Computed values

Compound & Space group & Method & Result \\
\hline
rhombohedral K3Ce3MgSe8 & R-3m, no. 166 & r2SCAN+rVV10 & band centre from the Fermi level (filled shells, Se 4p) -2.04 eV \\
tetragonal La4Te7 & P-42m, no. 111 & r2SCAN+rVV10 & width of hyperbolic range 0.97 eV; mean interband ε2 from 800 to 2500 nm 1.1 \\
orthorhombic Pt5AgP2 & Immm, no. 71 & r²SCAN & mean Bader charge (Pt) -0.21 e; mean Bader charge (Ag) 0.32 e; mean Bader charge (P) 0.37 e \\
orthorhombic Ba2Au6GaGe & Immm, no. 71 & r²SCAN & unscreened plasma energy of free electrons 4.37 eV; lowest plasmon 10.28 eV; plasmonic quality −ε1/ε2 at 633 nm 0.45; sunlight absorbed by an opaque piece 41 %; daylight through a 10 nm film 40 %; width of hyperbolic range 0.00 eV \\
hexagonal HfOsGe & P-62m, no. 189 & r²SCAN & mean Bader basin volume (Hf) 13.0 Å³; mean Bader basin volume (Os) 20.1 Å³; mean Bader basin volume (Ge) 15.7 Å³ \\
monoclinic CdFe(SO4)2 & C2/m, no. 12 & r2SCAN+U & electron mass (along b) 0.48 m_e; electron mass (at 6° from [10−1]) 0.55 m_e; electron mass (at 3° from [101]) 0.68 m_e \\
LiPu2Cl6 & P21/c & r2SCAN+rVV10 & nearest neighbours (Li–Cl) 2.43 Å; nearest neighbours (Pu–Cl) 2.82 Å \\
rhombohedral Ta2W3Mo2 & R-3m, no. 166 & r²SCAN & electrons per atom (filled shells, Ta 5d) 3.9; band centre from the Fermi level (filled shells, Ta 5d) -2.48 eV; electrons per atom (filled shells, W 5d) 4.9; band centre from the Fermi level (filled shells, W 5d) -2.64 eV; electrons per atom (filled shells, Mo 4d) 5.3; band centre from the Fermi level (filled shells, Mo 4d) -2.51 eV \\
C4H7N3O3 & P21/c & r2SCAN+rVV10 & electrons per atom (filled shells, C 2p) 2.8; band centre from the valence band top (filled shells, C 2p) -5.15 eV; electrons per atom (filled shells, H 1s) 0.6; band centre from the valence band top (filled shells, H 1s) -6.26 eV; electrons per atom (filled shells, O 2p) 4.5; band centre from the valence band top (filled shells, O 2p) -2.83 eV \\
triclinic BaCu2SnSeS3 & P1, no. 1 & r2SCAN+rVV10 & field gradient Vzz (Se) 28.5 ×10²¹ V/m²; field gradient's asymmetry (Se) 0.55 \\
monoclinic Ta6C5 & C2/m, no. 12 & r²SCAN & elastic constant (C46) 34.8 GPa \\
tetragonal CaCuZn6 & P4/mmm, no. 123 & r²SCAN & resistivity times mean free path along worst axis 13.4 ×10⁻¹⁶ Ω m² \\
triclinic Zr3WMn8 & P1, no. 1 & r²SCAN & mean Bader basin volume (Zr) 15.0 Å³; mean Bader basin volume (W) 21.9 Å³; mean Bader basin volume (Mn) 15.2 Å³ \\
TlBiP2Se6 & P21/c & r2SCAN+rVV10 & mean Bader basin volume (Tl) 29.9 Å³; mean Bader basin volume (Bi) 23.9 Å³; mean Bader basin volume (P) 14.8 Å³; mean Bader basin volume (Se) 30.6 Å³ \\
orthorhombic Rb2CuCl3 & Pnma, no. 62 & r2SCAN+rVV10 & electrons per atom (filled shells, Rb 4p) 6.0; band centre from the valence band top (filled shells, Rb 4p) -10.79 eV; electrons per atom (filled shells, Cu 3d) 9.9; band centre from the valence band top (filled shells, Cu 3d) -0.56 eV; electrons per atom (filled shells, Cl 3p) 5.7; band centre from the valence band top (filled shells, Cl 3p) -3.64 eV \\
tetragonal NiPt6Au & P4/mmm, no. 123 & r²SCAN & calculated band gap with spin-orbit coupling 0.00 eV \\
orthorhombic Zr2Ni2In & Cmmm, no. 65 & r²SCAN & colour CIELAB (L*) 77; colour CIELAB (a*) -1; colour CIELAB (b*) 0.00; colour CIELAB (C*) 1 \\
monoclinic La2Si2O7 & C2/m, no. 12 & r²SCAN & calculated band gap 5.09 eV \\
monoclinic Hf2RhAs & P21/m, no. 11 & r²SCAN & plasma frequency 3.55 eV; rms Fermi velocity 3.85 ×10⁵ m/s; resistivity times mean free path 16.8 ×10⁻¹⁶ Ω m²; lowest plasma frequency 3.05 eV; highest plasma frequency 4.11 eV; resistivity times mean free path along best axis 14.2 ×10⁻¹⁶ Ω m² \\
Sr8CaCu4Re3O24 & Pm-3m & HSE & calculated band gap 2.11 eV \\
cubic Cs2KCmI6 & Fm-3m, no. 225 & r2SCAN+rVV10 & volume 50.2 Å³ per atom \\
monoclinic Zr2Al3Si2 & C2/m, no. 12 & r²SCAN & interband ε2 (0.5 eV) 67; interband ε2 (0.75 eV) 45; interband ε2 (1 eV) 32; interband ε2 (1.25 eV) 26; interband ε2 (1.5 eV) 24; interband ε2 (2 eV) 20 \\
FeNi2ZnC & P4/mmm & r²SCAN & nearest neighbours (Ni–C) 1.88 Å; nearest neighbours (Fe–C) 1.89 Å; nearest neighbours (Fe–Zn) 2.65 Å \\
orthorhombic Cu3SbTe4 & Pmn21, no. 31 & r2SCAN+rVV10 & plasma frequency 1.86 eV; rms Fermi velocity 3.06 ×10⁵ m/s; resistivity times mean free path 45.4 ×10⁻¹⁶ Ω m²; lowest plasma frequency 1.46 eV; highest plasma frequency 2.16 eV; resistivity times mean free path along best axis 33.6 ×10⁻¹⁶ Ω m² \\